First-principles data

Crystal, Symmetry, Functional, Remark, Formation energy referenced to the Cmcm phases of ZrSnH3 and ZrPbH3 [meV per atom]
Zr2SnPbH6, "Amm2, no. 38", PBE, doubtful: the cell and its end members may not have kept one structure, 3.973